Crystal; Space group; System; Theory; Remark; Result
PdSbAs; Pmn21; -; MS1; -; average volume per atom 20.9 Å³ per atom
VMo3N4; P-3m1; -; DFT (PBEsol); -; "DOS within ~0.2 eV of EF 0.419 states/eV per atom; Voigt–Reuss–Hill shear modulus 238.4 GPa; Young's modulus (Voigt–Reuss–Hill average) 589.8 GPa; elastic constant C11 646.9 GPa; elastic constant C12 208.8 GPa; elastic constant C13 216.8 GPa"
MgTaN2; R-3m; -; HISS; -; "DOS within ~0.2 eV of EF 0.204 states/eV per atom; Fermi-surface average of vF 8.354 10⁵ m/s"
Ir3Al5; P2/m; -; PET-MAD-S 1.6 (machine-learned potential); -; bulk modulus B0 129 GPa
Ir6Al2B; Fm-3m; -; PET-MAD-S 1.6 (machine-learned potential); without LO-TO splitting; highest-frequency Γ mode without LO–TO splitting 755 cm⁻¹
Cs2KInI4; P2/m; -; DFT (PBEsol); -; average volume per atom 48.0 Å³ per atom
WVC2; Amm2; -; PET-OMat-S (machine-learned potential); -; formation energy per atom -0.22 eV atom⁻¹
Cs2KH6N3; Cm; -; HISS+SOC; -; computed E_gap 3.95 eV
RbO2Cl; Cmcm; -; DFT (r2SCAN); without LO-TO splitting; highest-frequency Γ mode without LO–TO splitting 829 cm⁻¹
LiAlC; F-43m; -; DFT (PBEsol); -; "lowest ω_opt(Γ) (< 0 if imaginary) 537.1 cm⁻¹; mean high-frequency relative permittivity 7.281; directionally averaged long-wavelength refractive index 2.698; optical birefringence (extraordinary minus ordinary) 0.000"
Al5As3Sb2; Imm2; -; DFT (PBEsol); -; lowest ω_opt(Γ) (< 0 if imaginary) 55.04 cm⁻¹
MgHfN2; R-3m; -; revTPSS; -; average volume per atom 11.2 Å³ per atom
Au2AgIn2Sn; P-4m2; -; DFT (r2SCAN); -; formation energy per atom -0.16 eV atom⁻¹
Al3P2As; Imm2; +1% biaxial strain in the (100) plane; DFT (r2SCAN); -; average volume per atom 21.5 Å³ per atom
Ti2Ni3; C2/m; at the lattice parameters of Ti2Pt3; AM05; -; computed E_gap 0.00 eV
Pd3Cu5; Cmmm; uniaxial [001] strain of +0.8%; DFT (r2SCAN); without LO-TO splitting; highest-frequency Γ mode without LO–TO splitting 242 cm⁻¹